DFT results

When HCO on Cp-precovered Mo(110) (2.3 Cp/nm²) (1.75 nm² surface supercell) is calculated with rev-vdW-DF2, the nearest-neighbour C_ads–Mo_surf distance is 2.11 Å, the nearest-neighbour O_ads–Mo_surf distance is 2.08 Å, the length of the C–H bond in the adsorbed state is 1.11 Å and the length of the C–O bond in the adsorbed state is 1.42 Å.